When an O atom (bonded to 1 In and 2 Zn; 2.53 Å from the defect) at interstitial H (charge +1; as a hydroxyl; nearest metals In at 2.6 Å, In at 2.6 Å, Zn at 3.7 Å, Zn at 3.7 Å and Zn at 3.8 Å) in InGaZnO4 in a low-density amorphous state at 4.75 g/cm³ is calculated with HSE06 on r2SCAN geometries (remark: such values missed their lab check; a learned potential made the glass), the ¹⁷O NMR quadrupolar coupling parameter C_Q is 5.04 MHz.